- VMnB₃ [Cmcm, orthorhombic], (010) facet: r2SCAN meta-GGA (remark: on (010), O next to Mn, H to B and Mn) barrier to splitting adsorbed H2O in r2SCAN 0.86 eV, barrier to splitting gaseous H2O in r2SCAN 0.40 eV, transition-state energy for splitting H2O in r2SCAN 0.4 eV
- TlZrTe₂ [P3̄m1, trigonal], (0001) facet: r2SCAN meta-GGA (remark: on (0001), O next to Tl, H to Te) barrier to splitting adsorbed H2O in r2SCAN 1.61 eV, barrier to splitting gaseous H2O in r2SCAN 1.27 eV, energy of H2O's fragments side by side in r2SCAN 1.27 eV, transition-state energy for splitting H2O in r2SCAN 1.271 eV
- Zr₄TaAl₃ [I4/mcm, tetragonal], (001) facet: r2SCAN meta-GGA (remark: on (001), O next to Zr, H to Ta and Zr) barrier to splitting adsorbed H2O in r2SCAN 0.23 eV, transition-state energy for splitting H2O in r2SCAN -0.923 eV
- Ni₄Ir [I4/m, tetragonal], (121) facet: r2SCAN meta-GGA (remark: on (121), O next to Ni, H to Ir) barrier to splitting adsorbed H2O in r2SCAN 0.77 eV, barrier to splitting gaseous H2O in r2SCAN 0.26 eV, energy of H2O's fragments side by side in r2SCAN -0.91 eV, transition-state energy for splitting H2O in r2SCAN 0.263 eV